* CdHgZnSe3 in Imm2, orthorhombic, lattice fixed to that of CdHgZnS3: HSE06 calculated smallest direct gap 1.513 eV
* ScInAlGaO6 in R3, rhombohedral, (0001) in-plane biaxial strain of -0.75%: PBEsol volume 10.5 Å³/atom
* TiSO5 in Pnma, -1% uniaxial strain along [010]: PBEsol energy relative to the unstrained cell 0.665 meV/atom, uniaxial stress, positive in tension -1.310 GPa
* Hf3ZrSe8, sheet, +6% uniaxial strain along a shortest lattice vector: PBE mean electron mass 0.36 m_e
* cubic diamond (carbon), (111) in-plane biaxial strain of -0.5%: r2SCAN+D3(BJ) lowest optical phonon at the zone centre (negative if imaginary) 1334 cm⁻¹
* InGaSe2Te in R3m, rhombohedral, at p = 3 GPa: PBE+D3(BJ) density of states within about 0.2 eV of the Fermi level 0.249 states/eV per atom
* CaGe2 (calcium digermanide) in R-3m, rhombohedral, lattice fixed to that of CaSi2: PBE density of states at the Fermi level 0.156 states/eV per atom
* InGaSSe in P-6m2, hexagonal, (0001) in-plane biaxial strain of +1%: HSE06@PBE calculated band gap 1.08 eV